First-principles data

| compound | space group | functional | volume [Å³ per atom] |
|---|---|---|---|
| KPt4As2 | R-3m | r2SCAN meta-GGA | 20 |